Computed values

PBEsol predicts that hexagonal Mg<sub>3</sub>Ir<sub>2</sub>CuIn<sub>3</sub> intermetallic [P-62m, #189] has a density of states within about 0.4 eV of the Fermi level of 0.406 states/eV per atom. PBEsol predicts that a neutral missing phosphorus atom in monoclinic In<sub>3</sub>Ga<sub>2</sub>P<sub>2</sub>Sb<sub>3</sub> [C2, #5] (30-atom simulation cell, with respect to the elemental phases) has a formation energy of 2.26 eV. HSE06 gives a neutral missing carbon atom in rhombohedral Hf<sub>2</sub>GaC (hafnium gallium carbide) [R-3m, #166] (28-atom simulation cell, with respect to the elemental phases) (remark: doubtful: it includes the strain energy of another functional's geometry) a formation energy of 3.43 eV. mBEEF predicts that Cd substituting for Sc in rock-salt ScN [Fm-3m] (1 in 27) (remark: doubtful: it includes the strain energy of another functional's geometry) has a substitution energy of 6.65 eV. r²SCAN predicts that neutral silver on the copper site (4-fold site) in tetragonal Sr<sub>2</sub>AgCu<sub>3</sub>As<sub>4</sub> (strontium silver copper arsenide) [P-4m2, #115] (periodic cell with 30 atoms) has a density of states within about 0.4 eV of the Fermi level of 0.331 states/eV per atom. PBEsol gives hexagonal GdPdIn intermetallic [P-62m, #189] a volume of 21.5 Å³ per atom. HSE06 predicts that a neutral Al interstitial in Zn3Al2Sn3N8 [P-4] (32-atom cell) has a theoretical widest gap near the Fermi level of 0.745 eV and a theoretical gap between filled and empty levels of 0.000 eV. LDA predicts that neutral yttrium on the calcium site in monoclinic CaYSc<sub>2</sub>Se<sub>4</sub> (calcium yttrium scandium selenide) [P2/m, #10] (periodic cell with 32 atoms) has a density of states within about 0.4 eV of the Fermi level of 0.533 states/eV per atom. SevenNet-l3i5 (machine-learned potential) predicts that La2AgAu [Pmn21] has a shear modulus (Hill average) of 10.11 GPa, a Young's modulus (Hill average) of 28.58 GPa, a highest zone-centre vibration of the computed cell of 110.3 cm⁻¹, an energy of mixing from LaAu and LaAg in the Pnma structure of 5.324 meV/atom, a Poisson's ratio (Hill average) of 0.413 and a longitudinal speed of sound in a polycrystal of 2.844 km/s. PBEsol predicts that orthorhombic Ag<sub>5</sub>Pd<sub>3</sub>Al intermetallic [Imm2, #44] has a density of states within about 0.4 eV of the Fermi level of 0.300 states/eV per atom and an energy of mixing from Pd8Al and Ag8Al in the I4/mmm structure of -61.16 meV/atom. r²SCAN predicts that the neutral silver self-interstitial in orthorhombic Sr<sub>5</sub>Ag<sub>3</sub> intermetallic [Fmmm, #69] (periodic cell with 32 atoms) has a largest shift of a host atom of 0.782 Å. HSE06 predicts that substitutional lead on the bismuth site in trigonal PdSn<sub>6</sub>Bi<sub>2</sub> intermetallic [P31m, #157] (substituted fraction x = 1/6) has a density of states within about 0.4 eV of the Fermi level of 0.377 states/eV per atom. PBEsol gives substitutional hydrogen on the oxygen site in cubic perovskite SrSiO<sub>3</sub> (substituted fraction x = 1/24) a net spin moment of the cell of 1 μB and a largest spin moment on one atom of 0.148 μB. r²SCAN gives tetragonal NbGeAs [P4/nmm, #129] a density of states within about 0.4 eV of the Fermi level of 0.258 states/eV per atom. r²SCAN gives substitutional sodium on the zirconium site in rhombohedral Al<sub>4</sub>Zr<sub>2</sub>C<sub>5</sub> (aluminum zirconium carbide) [R-3m, #166] (substituted fraction x = 1/6) a substitution energy of 6.41 eV. HSE06 gives a (100) slab of monoclinic AgCu<sub>9</sub> intermetallic [C2/m, #12] (8.1 Å thick layer) (remark: doubtful: it includes the strain energy of another functional's geometry) a surface energy of 1.51 J/m².